Fe3Pt2 (I4/mmm) was studied in r²SCAN, where its E_form equals -0.26 eV atom⁻¹. SrAg2SiTe4 (I222) was studied in HSE, where its theoretical ε(lowest unoccupied) − ε(highest occupied) equals 0.154 eV.